crystal & system & method & remark & (+1/−1) thermodynamic transition level above the valence band edge [eV] & pressure coefficient of the (+1/-1) charge transition level with respect to the valence band edge [meV/GPa] & pressure coefficient of the (+1/-1) transition level relative to the conduction band, as depth below the CBM [meV/GPa] \\
\hline
corundum (aluminum oxide) & Ga_{Al}-F_{O} pair, ground-state configuration in each charge state & r2SCAN & its two charges lie on unlike sites or axes; not checked against measurements & 5.75 & 31 & 19 \\